First-principles data

Formula, Symmetry, System, Functional, Theoretical energy gap [eV], experimental value
Li6PO5I, "F-43m, no. 216", "under biaxial strain of +3% in the (001) plane, other dimensions fixed", GW (G0W0 from HSE06), 7.99, -
RhSn2, Cmce, -, TM, 0.00, "RhSn2 (C16, I4/mcm): band gap = 0 eV (a metal, no gap)"
Cd4MgHgSe4Te2, "Pmm2, no. 25", at 6 GPa, mTASK, 1.76, -
C7H6N2, P21, at 1.5 GPa, sX-LDA, 3.80, -
Ba4SnBr10, I4/m, -, r²SCAN, 3.87, -
Na2LuScTe4, P2/m, -, HSE06, 1.65, -
Hg6S3Se2Te, "R3m, no. 160", -, AK13, 0.00, -
Bi2LaGaO6 (bismuth lanthanum gallium oxide), "R3, no. 146", same cell size and shape as Bi2LaAlO6, DD-RSH-CAM, 4.58, -
Hf4Fe4Cu2Rh2AlIn3, "Fmm2, no. 42", "biaxial ε_∥ = -1%, (001) plane", HSE12s, 0.00, -
D022 niobium trialuminide, -, +1.5% [100]/[001] shear strain, PBEsol, 0.00, "unstrained NbAl3 (tI8 (Al3Ti type), I4/mmm): band gap = 0 eV (a metal, no gap)"
Ta6FeP2, P-62m, -, HSE12s+SOC, 0.00, -
K2H2Te, "C2/c, no. 15", -, PBEsol, 3.27, -
CsCl-type cobalt monosilicide, "Pm-3m, no. 221", +0.8% uniaxial deformation along [001], PBEsol, 0.00, -
Pd10Au2SeS, "I4/mmm, no. 139", -1% uniaxial deformation along [001], PBEsol, 0.00, -
Fe-Pt-Mn-Ni compound Fe2PtMnNi4, "P4/mmm, no. 123", -, HISS, 0.00, -
ScKS2O8, "C2/m, no. 12", same cell size and shape as ScAgS2O8, PBEsol, 4.11, -
PbZn2SnS4 (lead zinc tin sulfide), "Pmmm, no. 47", same cell size and shape as PbCd2SnS4, r²SCAN, 0.00, -
Au2Pb, Fm-3m, -, PBEsol, 0.00, "Au2Pb (Fd-3m): band gap = 0 eV (a metal, no gap)"
W-Al compound WAl5, "R32, no. 155", "under biaxial strain of +2% in the (10-10) plane, other dimensions fixed", HSE06, 0.00, -
Ge6HfSe8, "R-3, no. 148", -, r2SCAN+rVV10, 1.30, -
Ta-Ir-Co compound TaIrCo4, "F-43m, no. 216", "biaxial ε_∥ = -0.75%, (001) plane", HISS, 0.00, -
PdCoNiAuIn6, "Pm, no. 6", "biaxial ε_∥ = -3%, (001) plane", TM, 0.00, -
cadmium diarsenide (CdAs2), "I4122, no. 98", "biaxial ε_∥ = +0.8%, (100) plane", HSE06, 0.87, "unstrained CdAs2 (tetragonal, I4122): band gap = 1.0 eV"
C3H5N9, P-1, +1.5% biaxial strain in the (001) plane, GW (G0W0 from HSE06), 6.78, -
Mo4AlGeC2, "P-6m2, no. 187", "biaxial ε_∥ = -1.2%, (10-10) plane", PBEsol, 0.00, -
BiAsTe3, "C2/m, no. 12", -, LDA, 0.00, -
ZrMo2Se8 (zirconium molybdenum selenide), "P-3m1, no. 164", -, HSE06+D3(BJ), 0.56, -
TiPt2SSe5, Cm, -, HSE06+D3(BJ), 0.79, -
CoRu, P-3m1, -, HSE06, 0.00, -
V-Fe-Co-Ga compound VFeCoGa, "F-43m, no. 216", +1.6% uniaxial deformation along [001], LDA, 0.00, -
GeBi2Te4, "R-3m, no. 166", -3.6% uniaxial deformation along [11-20], B1WC, 1.13, "unstrained GeBi2Te4 (trigonal, R-3m): band gap = 0.19 eV"
Fe-Pt compound Fe2Pt7, "P-31m, no. 162", +1.5% uniaxial deformation along [0001], LDA, 0.00, -